{"compound": "BaAl2O4", "space_group": "C2", "method": "GGA-PBEsol", "highest zone-centre vibration of the computed cell [cm⁻¹]": 956.8}
{"compound": "HfZr2S6", "space_group": "P-31m", "method": "PET-OMat-S+D3(BJ) (machine-learned potential)", "highest zone-centre vibration of the computed cell [cm⁻¹]": 328.5}
{"compound": "GeC2Si5", "space_group": "I-4", "method": "LDA", "highest zone-centre vibration of the computed cell [cm⁻¹]": 718.7}
{"compound": "Sb4AsPS4", "space_group": "Cm", "method": "r2SCAN+D3(BJ)", "highest zone-centre vibration of the computed cell [cm⁻¹]": 362.0, "energy of mixing from Sb2AsS2 and Sb2PS2 in the C2/m structure [meV/atom]": 3.879}
{"compound": "MoWSeS3", "space_group": "Cm", "method": "r2SCAN+D3(BJ)", "highest zone-centre vibration of the computed cell [cm⁻¹]": 457.5, "energy of mixing from MoWSe4 and MoWS4 in the P-6m2 structure [meV/atom]": 1.942}
{"compound": "InGaSSe2", "space_group": "Cc", "method": "r²SCAN", "highest zone-centre vibration of the computed cell [cm⁻¹]": 380.7, "energy of mixing from Ga2SSe2 and In2SSe2 in the Imm2 structure [meV/atom]": -2.061}
{"compound": "ZnPb3Te4", "space_group": "P-43m", "method": "r²SCAN", "highest zone-centre vibration of the computed cell [cm⁻¹]": 131.9}
{"compound": "Ag4Zn2SnGeS8", "space_group": "P1", "method": "GGA-PBEsol", "highest zone-centre vibration of the computed cell [cm⁻¹]": 367.7, "energy of mixing from Ag2ZnSnS4 and Ag2ZnGeS4 in the Pc structure [meV/atom]": 2.250, "hole mass (harmonic mean over directions) [m_e]": 0.321}
{"compound": "Ba2SrSc4O9", "space_group": "R-3m", "method": "HSE", "highest zone-centre vibration of the computed cell [cm⁻¹]": 754.8}
{"compound": "Ca2MgTe2S", "space_group": "Immm", "method": "r²SCAN", "highest zone-centre vibration of the computed cell [cm⁻¹]": 268.6}
{"compound": "Ga2AlInP4", "space_group": "Cm", "method": "GGA-PBEsol", "highest zone-centre vibration of the computed cell [cm⁻¹]": 456.0, "energy of mixing from GaAlP2 and GaInP2 in the C2/m structure [meV/atom]": 10.20}
{"compound": "K4ZnBi2", "space_group": "R-3m", "method": "r²SCAN", "highest zone-centre vibration of the computed cell [cm⁻¹]": 255.2}